{"compound": "C4H14Cl2NO8Sm", "space_group": "P2_1, monoclinic", "method": "r2SCAN and r2SCAN+rVV10", "largest electro-optic tensor element rij [pm/V]": 1.03, "max. electro-optic FOM (n³r) [pm/V]": 4.07, "largest n³r divided by the dielectric constant along the field [pm/V]": 0.75}
{"compound": "indium sesquiselenide (In2Se3)", "space_group": "I4_1md, tetragonal", "method": "r2SCAN and r2SCAN+rVV10", "largest electro-optic tensor element rij [pm/V]": 2.51, "max. electro-optic FOM (n³r) [pm/V]": 28.5, "largest n³r divided by the dielectric constant along the field [pm/V]": 3.99}
{"compound": "β-copper tetraiodomercurate", "method": "r2SCAN and r2SCAN+rVV10", "largest electro-optic tensor element rij [pm/V]": 14.5, "max. electro-optic FOM (n³r) [pm/V]": 239, "largest n³r divided by the dielectric constant along the field [pm/V]": 26.2}
{"compound": "Cd2MgO3", "space_group": "Cmc2_1, orthorhombic", "method": "r²SCAN", "largest electro-optic tensor element rij [pm/V]": 4.48, "max. electro-optic FOM (n³r) [pm/V]": 40.3, "largest n³r divided by the dielectric constant along the field [pm/V]": 4.07}
{"compound": "TeSe2", "space_group": "C2, monoclinic", "method": "r2SCAN and r2SCAN+rVV10", "largest electro-optic tensor element rij [pm/V]": 19.7, "max. electro-optic FOM (n³r) [pm/V]": 940, "largest n³r divided by the dielectric constant along the field [pm/V]": 48.1}
{"compound": "YNbRh2Sb2", "space_group": "Pmn21", "method": "r²SCAN", "largest electro-optic tensor element rij [pm/V]": 0.86, "max. electro-optic FOM (n³r) [pm/V]": 59.5, "largest n³r divided by the dielectric constant along the field [pm/V]": 2.58}
{"compound": "HgCu2SiS4", "space_group": "Pmn2_1, orthorhombic", "method": "r²SCAN", "largest electro-optic tensor element rij [pm/V]": 3.33, "max. electro-optic FOM (n³r) [pm/V]": 82.3, "largest n³r divided by the dielectric constant along the field [pm/V]": 6.67}
{"compound": "Na2NiO2", "space_group": "Cmc21", "method": "r2SCAN and r2SCAN+U", "largest electro-optic tensor element rij [pm/V]": 1.56, "max. electro-optic FOM (n³r) [pm/V]": 13.4, "largest n³r divided by the dielectric constant along the field [pm/V]": 1.60}
{"compound": "divanadium pentoxide (V2O5)", "space_group": "Fdd2, orthorhombic", "method": "r²SCAN", "largest electro-optic tensor element rij [pm/V]": 5.68, "max. electro-optic FOM (n³r) [pm/V]": 28.5, "largest n³r divided by the dielectric constant along the field [pm/V]": 5.56}
{"compound": "Mg2CaAsP", "space_group": "P3m1, trigonal", "method": "r²SCAN", "largest electro-optic tensor element rij [pm/V]": 0.74, "max. electro-optic FOM (n³r) [pm/V]": 15.2, "largest n³r divided by the dielectric constant along the field [pm/V]": 0.99}
{"compound": "Ag2ZnSiTe4", "space_group": "I-4", "method": "r2SCAN and r2SCAN+rVV10", "largest electro-optic tensor element rij [pm/V]": 6.37, "max. electro-optic FOM (n³r) [pm/V]": 180, "largest n³r divided by the dielectric constant along the field [pm/V]": 16.1}
{"compound": "ordered CdTe0.2S0.8", "space_group": "I-4m2, tetragonal", "method": "r2SCAN and r2SCAN+rVV10", "largest electro-optic tensor element rij [pm/V]": 3.56, "max. electro-optic FOM (n³r) [pm/V]": 52.7, "largest n³r divided by the dielectric constant along the field [pm/V]": 5.51}